* AgHg₂InS₄ (space group I4̄2m, No. 121): BEEF-vdW volume 26.9 Å³/atom
* HfCoNiSi₂ (space group I4̄m2, No. 119): rVV10 volume 13.7 Å³/atom
* HfZrN (space group Cmmm): r²SCAN-L calculated band gap 0.00 eV
* full-Heusler LiRh₂Si: HSE calculated band gap 0.00 eV
* InAlNSb (space group P222₁, No. 17): HSEsol (remark: doubtful: it relaxed to a cell whose proportions differ from the given one's by over 8%) volume 20.1 Å³/atom
* Au₃PS₄ (space group P4̄3m, No. 215): r²SCAN lowest optical phonon at the zone centre (negative if imaginary) -34.35 cm⁻¹
* CaHfIr₂Al (space group I4̄m2, No. 119): HSE bulk modulus 130 GPa
* CsGeSbI₆ (space group P312, No. 149), pressure: 2 GPa: HSE volume 43.0 Å³/atom
* KAg₂Sb (space group Fm3̄m, No. 225): AM05 elastic constant C44 10.09 GPa, Poisson's ratio (Hill average) 0.399, longitudinal speed of sound in a polycrystal 2.913 km/s, transverse speed of sound in a polycrystal 1.192 km/s, elastic Debye temperature 141.7 K
* Hf2SeS3 (space group P-3m1): r²SCAN+D3(BJ) formation energy -1.80 eV/atom
* Cd₃ZnTe₂S₂ (space group Pmm2, No. 25): r²SCAN hole mass (harmonic mean over directions) 0.260 m_e, highest zone-centre vibration of the computed cell 275.9 cm⁻¹, energy of mixing from Cd3ZnS4 and Cd3ZnTe4 in the Pmm2 structure 40.86 meV/atom
* Mg₃ZnS₄ (space group R3̄m, No. 166): optB86b-vdW volume 17.2 Å³/atom
* AcAg₂BSeS₃ (space group P1, No. 1): r²SCAN mean electron effective mass 0.55 m_e
* Hf₂NbAl (space group P4/mmm, No. 123): rev-vdW-DF2 volume 19.0 Å³/atom
* AgInS2 (space group P3m1): HSE calculated band gap 0.00 eV; vs observed: AgInS2 (phase not stated): band gap = 1.9 eV (300 K, thermal gap)
* SrCa2As2 (space group P-3m1): r²SCAN formation energy -1.40 eV/atom